Simulation summary

Task: estimate the HSE06 hybrid DFT result for BeCd$_4$S$_5$ (space group I$\bar{4}$).
Answer: calculated least direct gap 2.59 eV, density 4.53 g/cm³ and energy above competing phases 31 meV/atom